[r2SCAN on HSE06 geometries] elemental silicon (Si), substitutional Mg impurity, charge -1, spin 1/2, about C3v symmetry, nucleus: Si with 4 Si at 2.35 to 2.36 Å, 3.65 Å from the atom with the most spin, mean of 3 alike: spin-up minus spin-down electron count in the atom's Voronoi cell = 0.035 electrons
[PBEsol] Ga-doped wurtzite Al0.67Sc0.33N with Ga on 50% of cation sites, cell and ions relaxed to zero stress, single Ga24Sc16Al8N48 SQS cell (remark: the same calculation in r2SCAN+rVV10 missed its lab check): ε∞ perpendicular to c = 6.01, ε∞ parallel to c = 6.26
[HSE06] a vacancy of Hf in free-standing monolayer 1T-HfS2 (remark: one charge is never the lowest in HSE06 (negative U); such values missed their lab check): E(+/0) - E_VBM = 0.01 eV, E_CBM - E(+/0) = 2.18 eV, (+1/0) charge transition level relative to the vacuum level = -7.05 eV, E(0/−) - E_VBM = 1.93 eV, E_CBM - E(0/−) = 0.26 eV, (0/-1) charge transition level relative to the vacuum level = -5.13 eV
[PBE0-D3(BJ)//ωB97X-D3(BJ)] gas-phase dissociative ionization e⁻ + ZnMe(nBu) → Zn(nBu)⁺ + CH3 + 2 e⁻ (remark: not checked against measurements): reaction threshold energy from thermochemistry at 0 K = 9.74 eV